DFT results

Si [Fd-3m], ordered alloy with Sb on 1 of 16 Si sites, neutral Si15Sb cell of symmetry F-43m, in shear on (111) along [11-2], other stresses relaxed by r2SCAN meta-GGA -> volume strain εV under 42% applied shear strain -6.1 %, volume strain εV under 44.2% applied shear strain -6.8 %, volume strain εV under 45.5% applied shear strain -7.3 %, volume strain εV under 47.2% applied shear strain -7.9 %, volume strain εV under 49% applied shear strain -8.6 %
silicon carbide [P63mc, no. 186], 4H, uniaxial tensile stress along [2-1-10] by r2SCAN meta-GGA -> relative change in volume ΔV/V0 under 15% tensile strain 10.0 %, relative change in volume ΔV/V0 under 17.5% tensile strain 11.5 %, relative change in volume ΔV/V0 under 20% tensile strain 12.9 %, relative change in volume ΔV/V0 under 22.5% tensile strain 14.2 %, relative change in volume ΔV/V0 under 25% tensile strain 15.4 %, relative change in volume ΔV/V0 under 27.5% tensile strain 16.2 %
aluminum nitride [P63mc, no. 186], wurtzite phase, under pure shear stress on the (10-10) plane in the [-12-10] direction by r2SCAN meta-GGA -> volume strain εV under 21% applied shear strain -2.0 %, volume strain εV under 22.8% applied shear strain -2.5 %, volume strain εV under 24.5% applied shear strain -3.1 %, volume strain εV under 26.2% applied shear strain -3.7 %, volume strain εV under 28% applied shear strain -4.5 %
lithium tantalate [R3c, no. 161], LiNbO3-type phase, compressed in the [10-10] direction under uniaxial stress conditions by r2SCAN meta-GGA -> ΔV/V0 at a compressive strain of 12% -7.1 %, ΔV/V0 at a compressive strain of 14% -8.4 %, ΔV/V0 at a compressive strain of 16% -9.7 %
aluminum [Fm-3m, no. 225], under (111)[11-2] shear, all other stress components relaxed by r2SCAN meta-GGA (remark: past the first instability in r2SCAN) -> volume strain εV under 17.5% applied shear strain 1.5 %, volume strain εV under 19% applied shear strain 1.7 %, volume strain εV under 21% applied shear strain 1.9 %, volume strain εV under 24.5% applied shear strain 2.3 %
gallium nitride [P63mc, no. 186], wurtzite phase, tensile loading in the [2-1-10] direction under 8 GPa constant confining pressure, remaining stresses relaxed, stress and strain measured from the hydrostatically compressed state by r2SCAN meta-GGA -> relative change in volume ΔV/V0 under 1% tensile strain 0.4 %, relative change in volume ΔV/V0 under 2.5% tensile strain 1.1 %, relative change in volume ΔV/V0 under 5% tensile strain 2.1 %, relative change in volume ΔV/V0 under 7.5% tensile strain 2.9 %, relative change in volume ΔV/V0 under 10% tensile strain 3.6 %, relative change in volume ΔV/V0 under 12.5% tensile strain 4.2 %
RuAl [Pm-3m], under a constant hydrostatic pressure of 4 GPa, in tension along [111], other stresses relaxed, stress and strain counted from the hydrostatic state by r2SCAN meta-GGA (remark: run without spin, though a magnetic state lies lower at the highest stress) -> relative change in volume ΔV/V0 under 1% tensile strain 0.5 %, relative change in volume ΔV/V0 under 2.5% tensile strain 1.2 %, relative change in volume ΔV/V0 under 5% tensile strain 2.4 %, relative change in volume ΔV/V0 under 7.5% tensile strain 3.6 %, relative change in volume ΔV/V0 under 10% tensile strain 4.7 %, relative change in volume ΔV/V0 under 12.5% tensile strain 5.7 %
cobalt disilicide [Fm-3m, no. 225], fluorite lattice, pulled along [100], free to deform laterally and in shear by r2SCAN meta-GGA (remark: run without spin, though a magnetic state lies lower at the highest stress; past the first instability in r2SCAN) -> relative change in volume ΔV/V0 under 15% tensile strain 4.1 %, relative change in volume ΔV/V0 under 17.5% tensile strain 4.9 %, relative change in volume ΔV/V0 under 20% tensile strain 5.9 %, relative change in volume ΔV/V0 under 22.5% tensile strain 7.0 %, relative change in volume ΔV/V0 under 25% tensile strain 8.2 %, relative change in volume ΔV/V0 under 27.5% tensile strain 9.4 %
gallium oxide [C2/m, no. 12], isostructural with β-Ga2O3, b < c < a setting, β = 104°, [100] compressive loading, remaining stresses relaxed to zero by r2SCAN meta-GGA -> ΔV/V0 at a compressive strain of 10% -4.8 %, ΔV/V0 at a compressive strain of 12% -5.9 %
tungsten disilicide [I4/mmm, no. 139], C11b-type structure, compressive loading in the [001] direction, uniaxial stress state by r2SCAN meta-GGA -> ΔV/V0 at a compressive strain of 12% -7.6 %, ΔV/V0 at a compressive strain of 14% -8.3 %, ΔV/V0 at a compressive strain of 16% -8.3 %
gallium arsenide [F-43m, no. 216], ordered alloy with Sb substituting for 1 of 8 As atoms, cell formula Ga8As7Sb, SG F-43m, charge 0, shear plane (111), shear direction [11-2], other σij = 0 by r2SCAN meta-GGA -> volume strain εV under 21% applied shear strain -0.8 %, volume strain εV under 24.5% applied shear strain -1.1 %, volume strain εV under 28% applied shear strain -1.7 %, volume strain εV under 31.5% applied shear strain -2.4 %, volume strain εV under 35% applied shear strain -3.1 %, volume strain εV under 38.5% applied shear strain -3.9 %
TaN [P-6m2], WC-type structure, in biaxial tension in (0001), equal strains in the plane, free along its normal by r2SCAN meta-GGA (remark: past the first instability in r2SCAN) -> relative volume change at 16% biaxial strain 29.9 %, relative volume change at 18% biaxial strain 34.0 %, relative volume change at 20% biaxial strain 38.2 %, relative volume change at 22% biaxial strain 42.4 %, relative volume change at 24% biaxial strain 46.7 %, relative volume change at 26% biaxial strain 50.9 %
molybdenum [Im-3m, no. 229], strained along the (110) plane normal, no lateral cell relaxation by r2SCAN meta-GGA (remark: past the first instability in r2SCAN) -> relative change in volume ΔV/V0 under 21% tensile strain 21.0 %, relative change in volume ΔV/V0 under 24% tensile strain 24.0 %, relative change in volume ΔV/V0 under 27% tensile strain 27.0 %, relative change in volume ΔV/V0 under 30% tensile strain 30.0 %, relative change in volume ΔV/V0 under 33% tensile strain 33.0 %, relative change in volume ΔV/V0 under 36% tensile strain 36.0 %
alumina [R-3c, no. 167], α-Al2O3 structure type, subjected to tensile hydrostatic stress by r2SCAN meta-GGA -> ΔV/V0 at an average linear strain of 0.8% 2.4 %, ΔV/V0 at an average linear strain of 2% 6.1 %, ΔV/V0 at an average linear strain of 4% 12.5 %, ΔV/V0 at an average linear strain of 6% 19.1 %, ΔV/V0 at an average linear strain of 8% 26.0 %
nickel monoaluminide [Pm-3m, no. 221], under equibiaxial tensile strain in the (111) plane, relaxed along the normal by r2SCAN meta-GGA (remark: past the first instability in r2SCAN) -> relative volume change at 22% biaxial strain 41.5 %, relative volume change at 24% biaxial strain 45.7 %
niobium [Im-3m, no. 229], under [110] uniaxial tensile stress by r2SCAN meta-GGA (remark: the structure may change to another form before the highest stress; past the first instability in r2SCAN) -> relative change in volume ΔV/V0 under 15% tensile strain 4.9 %, relative change in volume ΔV/V0 under 17.5% tensile strain 6.3 %, relative change in volume ΔV/V0 under 20% tensile strain 7.7 %, relative change in volume ΔV/V0 under 22.5% tensile strain 9.3 %, relative change in volume ΔV/V0 under 25% tensile strain 10.7 %, relative change in volume ΔV/V0 under 27.5% tensile strain 12.3 %
silica [P3121, no. 152], α-quartz type, under purely uniaxial tensile stress along [2-1-13] by r2SCAN meta-GGA (remark: the indices depend on the axes' setting, which may be turned 180° about c from the usual one) -> relative change in volume ΔV/V0 under 31.2% tensile strain 10.3 %, relative change in volume ΔV/V0 under 31.9% tensile strain 9.6 %
titanium nitride [Fm-3m, no. 225], [111] compression with full transverse and shear relaxation by r2SCAN meta-GGA -> ΔV/V0 at a compressive strain of 21% -7.5 %, ΔV/V0 at a compressive strain of 22% -7.5 %
LiNbO3 [R3c], LiNbO3-type structure, in hydrostatic tension by r2SCAN meta-GGA (remark: past the first instability in r2SCAN) -> ΔV/V0 at an average linear strain of 4.5% 14.1 %, ΔV/V0 at an average linear strain of 5% 15.7 %, ΔV/V0 at an average linear strain of 5.5% 17.4 %, ΔV/V0 at an average linear strain of 6% 19.1 %, ΔV/V0 at an average linear strain of 7% 22.5 %, ΔV/V0 at an average linear strain of 8% 25.9 %
Si3N4 [P63/m], β-Si3N4-type structure, in uniaxial strain normal to (10-10), lateral lattice held by r2SCAN meta-GGA -> relative change in volume ΔV/V0 under 24% tensile strain 24.0 %
InP [F-43m], under a constant hydrostatic pressure of 4 GPa, in tension along [100], other stresses relaxed, stress and strain counted from the hydrostatic state by r2SCAN meta-GGA -> relative change in volume ΔV/V0 under 1% tensile strain 0.2 %, relative change in volume ΔV/V0 under 2.5% tensile strain 0.6 %, relative change in volume ΔV/V0 under 5% tensile strain 1.2 %, relative change in volume ΔV/V0 under 7.5% tensile strain 1.8 %, relative change in volume ΔV/V0 under 10% tensile strain 2.5 %, relative change in volume ΔV/V0 under 12.5% tensile strain 3.3 %
carbon [Fd-3m, no. 227], under (001)[110] shear, all other stress components relaxed by r2SCAN meta-GGA -> volume strain εV under 1.4% applied shear strain 0.0 %, volume strain εV under 3.5% applied shear strain 0.1 %, volume strain εV under 7% applied shear strain 0.4 %, volume strain εV under 10.5% applied shear strain 1.0 %, volume strain εV under 14% applied shear strain 1.8 %, volume strain εV under 17.5% applied shear strain 3.0 %
Al3Ru2 [I4/mmm, no. 139], Os2Al3 structure, under uniaxial tensile stress along [100] by r2SCAN meta-GGA -> relative change in volume ΔV/V0 under 1% tensile strain 0.5 %, relative change in volume ΔV/V0 under 2.5% tensile strain 1.1 %, relative change in volume ΔV/V0 under 5% tensile strain 2.2 %, relative change in volume ΔV/V0 under 7.5% tensile strain 3.4 %, relative change in volume ΔV/V0 under 10% tensile strain 4.5 %, relative change in volume ΔV/V0 under 12.5% tensile strain 5.5 %
CaF2 [Fm-3m], fluorite-type structure, in tension along [100], other stresses relaxed by r2SCAN meta-GGA (remark: past the first instability in r2SCAN) -> relative change in volume ΔV/V0 under 42.5% tensile strain 39.5 %, relative change in volume ΔV/V0 under 45% tensile strain 43.2 %, relative change in volume ΔV/V0 under 47.5% tensile strain 47.1 %, relative change in volume ΔV/V0 under 50% tensile strain 51.2 %, relative change in volume ΔV/V0 under 52.5% tensile strain 55.5 %, relative change in volume ΔV/V0 under 55% tensile strain 59.9 %